First-principles data

Crystal	Space group	Case	Functional	Result
rhombohedral ordered W₀.₄Mo₀.₆	No. 166	-	r²SCAN	electronic density of states near the Fermi level (within about 0.2 eV) 0.483 states/eV per atom
monoclinic Li₃PTeSe₃	No. 8	+1.5% biaxial strain in the (100) plane, other dimensions held	r²SCAN	average distance from each atom to its closest neighbor 2.386 angstrom; shortest Te nearest-neighbour distance 2.466 angstrom; largest Te–ligand distance in the first coordination shell 2.989 angstrom
hexagonal Ta₂GeC	No. 194	-	HSE	min. optical phonon freq. at Γ (imag. as negative) 79.87 1/cm
LiSr2CuO4	P4/mmm	-	HSE	formation enthalpy -1.94 eV per atom